DFT results

formula; case; functional; remark; result
H-passivated Si(001)-2×1; reaction SnCl2(g) + H* → SnHCl2* (insertion in a surface bond) at a surface Ge atom next to Ge, 2.36 nm² cell; HSE06-D3(BJ)//r2SCAN+rVV10; not checked against measurements; "adsorption energy before reaction (negative if bound) -0.82 eV; reaction energy (from the separated reactants to the product) -0.84 eV"
clean strained-Si (001) surface (2×1, −3.0% in-plane strain); reaction SiH2Cl2(g) → SiHCl2* + H* (dissociative adsorption) at the two atoms of one dimer (bare Si and bare Si), 2.22 nm² cell; HSE06-D3(BJ)//r2SCAN+rVV10; not checked against measurements; "adsorption energy before reaction (negative if bound) -0.65 eV; reaction energy (from the separated reactants to the product) -2.48 eV"
F-covered amorphous HfO2 (6.7 F atoms/nm²); ligand transfer F* + HI → I* + HF, which hands I to a top Hf atom (originally bonded to 5 F and 1 O), 1.19 nm² cell; rev-vdW-DF2//r2SCAN+rVV10; "not checked against measurements; one patch of a glass that a learned potential made; the surface is metastable, as it has a lower form"; "adsorption energy before reaction (negative if bound) -0.50 eV; reaction energy (from the separated reactants to the separated products) 0.33 eV"
α-cristobalite SiO2(101) with 4.9 single silanols per nm²; etch step (*O)3Si(NH2) + HCl(g) → (*O)2SiCl(NH2) + *OH (HCl breaking the Si-O back bond), 1.63 nm² cell; rev-vdW-DF2//r2SCAN+rVV10; not checked against measurements; "adsorption energy before reaction (negative if bound) -0.35 eV; reaction energy (from the separated reactants to the product) 1.08 eV; reaction energy (from the separated reactants to the product, at the best site found) 0.10 eV"